Simulation summary

Q: What does optB88-vdW//rev-vdW-DF2 give for H₂(ads) on Ru(0001) with an initial acetylacetonate coverage of 1.9 per nm² (1.59 nm² cell, acac: acetylacetonate) (remark: the same calculation in rev-vdW-DF2 missed its lab check on clean surfaces; an adsorbed state may be short-lived; it may split as it lands; the clean surface's cell may differ in width)?
A: The ΔE_ads relative to the clean surface (positive = weaker adsorption) is 0.04 eV.

Q: What does RPBE//rev-vdW-DF2 give for SiCl₃ adsorbed on the F-precovered (16.9 nm⁻²), Si-terminated (112) surface of tetragonal MoSi₂ (1.24 nm² cell) (remark: the same calculation in rev-vdW-DF2 missed its lab check on clean surfaces; the surface itself rearranges; the layer rearranges into a higher form than its reference, and a lower one may exist; an adsorbed state may be short-lived; may include a further rebuilding of the surface)?
A: The ΔE_ads relative to the clean surface (positive = weaker adsorption) is 2.40 eV.

Task: estimate the rev-vdW-DF2 result for NH2 adsorbed on Rh(111) precovered with 1.9 (Cp) per nm² (1.57 nm² cell) (remark: this method missed its lab check on clean surfaces; the clean surface's cell may differ in width).
Answer: ΔE_ads relative to the clean surface (positive = weaker adsorption) 0.17 eV

Q: What does rev-vdW-DF2 give for Ni(iPr-dad)2 adsorbed on Al/Ni-terminated NiAl(110) precovered with 12.2 Al per nm² (1.64 nm² cell, iPr-dad: 1,4-diisopropyl-1,4-diazabutadiene) (remark: this method missed its lab check on clean surfaces; it binds differently on the clean surface)?
A: The ΔE_ads relative to the clean surface (positive = weaker adsorption) is -0.02 eV.

Task: estimate the r2SCAN+rVV10//rev-vdW-DF2 result for Al(CH3)3 adsorbed on Al-terminated θ-CuAl2(001) precovered with 2.2 hfac per nm² (1.83 nm² cell, hfac: hexafluoroacetylacetonate) (remark: the same calculation in rev-vdW-DF2 missed its lab check on clean surfaces; the layer rearranges into a lower form than its reference; the search may have missed a lower arrangement of the layer; the clean surface's cell may differ in width; it binds differently on the clean surface).
Answer: ΔE_ads relative to the clean surface (positive = weaker adsorption) 0.50 eV

Task: estimate the optB88-vdW//rev-vdW-DF2 result for additional H adatom on Ir(211) already carrying 5.5 H atoms/nm² (1.82 nm² cell) (remark: the same calculation in rev-vdW-DF2 missed its lab check on clean surfaces; the clean surface's cell may differ in width).
Answer: ΔE_ads relative to the clean surface (positive = weaker adsorption) 0.34 eV

Task: estimate the RPBE//rev-vdW-DF2 result for Mo(C₆H₆)₂ on O-precovered Mo(110) (11.4 O/nm²) (1.75 nm² cell) (remark: the same calculation in rev-vdW-DF2 missed its lab check on clean surfaces; includes a transfer of charge that depends on the cell, and is probably overstated; the layer has a lower arrangement that the search missed; it binds differently on the clean surface).
Answer: ΔE_ads relative to the clean surface (positive = weaker adsorption) -0.75 eV